Co$_2$Hf (Fd-3m, No. 227) | r2SCAN (remark: doubtful) | magnetic moment: 0.7 μ_B/atom
MoN$_5$Nb$_4$ (Immm, No. 71), lattice fixed to that of ZrNb$_4$N$_5$ | PBEsol | mean nearest-neighbour distance: 2.184 angstrom | average Mo-site bond length (6 nearest neighbors): 2.230 angstrom